First-principles data

monoclinic hafnium(IV) oxide (No. 14), sulfur at the oxygen position adjacent to a missing oxygen atom, charge -1, spin 1/2, on the O site with 3 Hf at a mean 2.08 Å and the O site with 3 Hf at a mean 2.08 Å, about C1 symmetry, nucleus: O with 4 Hf at 2.14 to 2.26 Å, 2.14 Å from the atom with the most spin by HSE06 (remark: this charge is never the stable one) -> isotropic ¹⁷O hyperfine coupling a -2.37 MHz, axial ¹⁷O hyperfine coupling b (A∥ = a + 2b) -6.22 MHz, net spin on the atom (in its Voronoi cell) 0.074 electrons, net p spin on the atom (in its PAW sphere) 0.017 electrons
α-aluminum(III) oxide, zinc at the aluminum position adjacent to a missing oxygen atom, charge +2, spin 1/2, about C1 symmetry, nucleus: O with 4 Al at 1.86 to 1.98 Å, 2.69 Å from the atom with the most spin, mean of 2 alike by DD-PBE0 on HSE06 geometries -> isotropic ¹⁷O hyperfine coupling a -2.95 MHz, axial ¹⁷O hyperfine coupling b (A∥ = a + 2b) -3.66 MHz, quadrupole coupling eQVzz/h of ¹⁷O 1.96 MHz, net spin on the atom (in its Voronoi cell) 0.020 electrons
monoclinic zirconium(IV) oxide (No. 14), nitrogen at the oxygen position adjacent to nitrogen at the oxygen position, charge -1, spin 1/2, on the O site with 4 Zr at a mean 2.21 Å and the O site with 4 Zr at a mean 2.21 Å, about Ci symmetry, nucleus: O with 4 Zr at 2.15 to 2.30 Å, 2.79 Å from the atom with the most spin, mean of 2 alike by r2SCAN on HSE06 geometries (remark: this charge is never the stable one; in a test radical the isotropic part was over 25% off the all-electron value) -> isotropic ¹⁷O hyperfine coupling a -4.20 MHz, axial ¹⁷O hyperfine coupling b (A∥ = a + 2b) -2.65 MHz